DFT results

According to r2SCAN+U, MnSn₂F₆ (Pnnm) has a formation energy from the elements of -2.6 eV/atom.

At the HSE06 level, copper(II) hydroxyfluoride (Cu(OH)F) (Pna2₁) shows a calculated E_g of 4.1 eV.

According to HSE06, Hg2Al4Po3Te5 (Pm) has a calculated E_g (direct) of 1.93 eV.

At the r2SCAN level, the (100) surface of B19 AuCd (Pmma) shows a surface formation energy of 0.8 J m⁻².

At the HSE06 level, Rb₂PdI₄ (P4/mmm) shows a calculated E_g of 1.7 eV.

According to HSE06, Ti2GeO6 (C2) has a calculated E_g of 4.9 eV.

According to PBE, Ni5Co4S8 (F-43m) has an average volume per atom of 15 Å3/atom.

According to r2SCAN, Al₃O₄F (Cmcm) has a calculated E_g (direct) of 5.80 eV.

At the r2SCAN level, Eu₂ScSbO₆ (C2/m) shows a bulk modulus K of 161 GPa.

According to r2SCAN+rVV10, rubidium lead trichloride (RbPbCl₃) (Pnma) has an average volume per atom of 30 Å3/atom.

At the PBE level, BaPb2F6 (P-3m1) shows a formation energy from the elements of -2.7 eV/atom.

At the r2SCAN level, LiPd₂F₅ (P2₁/m) shows a density ρ of 4.53 g/cc, an energy above the lowest-energy combination of other phases of 85 meV atom⁻¹ and a cohesive energy (E_coh) of 3.54 eV/atom.